formula; symmetry; case; lab value; functional; Debye temperature from elastic constants [K]
Cd3MgSSe3; P3m1; -; -; PBEsol; 198.2
Co2NiCuAl4; Amm2; -; -; PBEsol; 536.8
Sc4InSeS2; P2/m; -; -; PBEsol; 371.8
TaCoGa2; No. 63; -; -; r2SCAN; 350.7
Pd5Sn; No. 59; keeping the Pd5Al lattice; -; PBEsol; 325.8
Zn2STe; No. 122; -; -; LDA; 267.6
2H-SiC; No. 186; -; SiC (3C, F-43m): Debye temperature 1200 K; LDA; 1175
KTl2TaSe4; No. 121; keeping the RbTl2TaSe4 lattice; -; PBEsol; 90.73
NiSiP2; P-4m2; -; -; GAM; 485.9
HfMo5; No. 65; keeping the VMo5 lattice; -; r2SCAN; 442.4
Sc2AuTl; No. 123; -; -; r2SCAN; 225.8
TiTaRh5Pt; No. 25; keeping the TiTaCo5Pt lattice; -; r2SCAN; 586.8
Mg3Sc2O6; No. 160; -; -; r2SCAN; 632.0
K2PbCl4; No. 12; keeping the Rb2PbCl4 lattice; -; PBEsol; 136.5
HfTiNbGe; No. 99; -; -; r2SCAN; 294.1
RuW3Ni2Co2Al8; No. 69; -; -; PBEsol; 381.2
LuYAsSb; No. 160; -; -; PBEsol; 277.5
Ta5Ni; No. 12; -; -; PET-OMat-S (machine-learned potential); 248.1
Hf2CrAg; P4/mmm; -; -; r2SCAN; 233.1
MnRh2Cd4; P4/mmm; -; -; r2SCAN; 227.2
MnFePtPd; No. 44; -; -; MACE-MPA-0 (machine-learned potential); 334.4
MoIr3Pt2; C2/m; -; -; PBEsol; 405.6
MnFe2; Cmcm; -; -; r2SCAN; 695.4
RbTl3I4; No. 65; -; -; PBEsol; 100.3
Al5InNP3As2; Pm; -; -; PBEsol; 417.1
SrPbSSe; No. 160; -; -; PBEsol; 240.7
InAl2Ga2N3As2; No. 8; -; -; SevenNet-l3i5 (machine-learned potential); 358.8
YNiAlGa; No. 36; -; -; r2SCAN; 407.7
Nb8Pd; No. 69; -; -; r2SCAN; 311.6
TiMnFePt; Pmmm; -; -; PBEsol; 349.3
RbMg4Sb3; No. 123; -; -; AM05; 186.2
LiPtPd2; No. 123; -; -; PBEsol; 318.7